First-principles data

Q: What does r2SCAN+U and HSE06 give for Mn4Nb2O9 in P-3c1?
A: The ε(0) is 17.9.
In the lab, it shows a static permittivity of 16 (at microwave frequency).

Q: What does r2SCAN give for GeMgNa2O4 in Pc (at 300 K)?
A: The phonon thermal conductivity (κ_ph) is 7.5 W/(m K), the isotopically pure lattice thermal conductivity is 7.5 W/(m K), the phonon thermal conductivity κ_ph in grains of size 100 nm is 4.8 W/(m K), the phonon thermal diffusivity is 3.1 mm²/s, the volumetric specific heat at constant volume is 2.38 MJ/(m³ K) and the mode-heat-capacity-weighted average anharmonic linewidth as a percentage of frequency is 1.8.

Task: estimate the r2SCAN+U result for Mo2NaO12P3 in C2.
Answer: mean on-site force constant Φ_ii of Na 39 N/m, mean on-site force constant Φ_ii of Mo 496 N/m, mean on-site force constant Φ_ii of P 980 N/m and mean on-site force constant Φ_ii of O 348 N/m

Task: estimate the r2SCAN result for Cu2FeSiS4 in Pmn21 (at 600 K).
Answer: size of cubic forces relative to harmonic forces in per cent for classical thermal motion 29, four-phonon share of heat-carrying phonon scattering in per cent 20 and off-diagonal contribution to lattice thermal conductivity in percent 8

Task: estimate the HSE06 + spin-orbit coupling result for electrons as charge carriers in B2S4Sr in P21/c.
Answer: maximum power factor divided by relaxation time at 300 K 9.0 ×10¹⁰ W/(m K² s), maximum power factor divided by relaxation time at 600 K 15 ×10¹⁰ W/(m K² s) and maximum power factor divided by relaxation time at 900 K 16 ×10¹⁰ W/(m K² s)

Q: What does r2SCAN+rVV10 and r2SCAN give for Cd2SeTe2Zn in Cmc21?
A: The Fröhlich polaron constant α of conduction electrons is 0.327, the electron-polaron binding energy E_b is 7.5 meV, the m*_pol (electron) is 0.11 m_e, the Fröhlich coupling constant α for holes is 0.727, the hole polaron binding energy is 17 meV and the mean LO phonon frequency ω_LO is 23 meV.

Q: What does r2SCAN+rVV10 give for BaGd2Te4 in Pnma?
A: The average frequency weighted by the Ba partial VDOS is 78 cm-1, the average frequency weighted by the Gd partial VDOS is 95 cm-1 and the average frequency weighted by the Te partial VDOS is 95 cm-1.

Q: What does r2SCAN give for CN2O2Pr2 in P-3m1?
A: The mean on-site force constant Φ_ii of Pr is 223 N/m, the mean on-site force constant Φ_ii of C is 852 N/m, the mean on-site force constant Φ_ii of O is 164 N/m and the mean on-site force constant Φ_ii of N is 476 N/m.

Task: estimate the r2SCAN result for GeMoO6Sn in P42nm (at 600 K).
Answer: upper cut-off frequency enclosing 50% of the integrated spectral thermal conductivity κ(ω) for 100 nm grains 105 cm-1 and upper cut-off frequency enclosing 90% of the integrated spectral thermal conductivity κ(ω) for 100 nm grains 270 cm-1

Q: What does r2SCAN give for PbMgF6 in R-3?
A: The ε(0) is 5.9.

Q: What does r2SCAN give for La4O4SeS2 in Amm2?
A: The gravimetric heat capacity at constant volume (298 K) is 0.318 kJ/(kg K).

Task: estimate the r2SCAN+U result for Mn2VSbO6 in P21/c.
Answer: mean on-site force constant Φ_ii of Mn 131 N/m, mean on-site force constant Φ_ii of V 288 N/m, mean on-site force constant Φ_ii of Sb 567 N/m and mean on-site force constant Φ_ii of O 203 N/m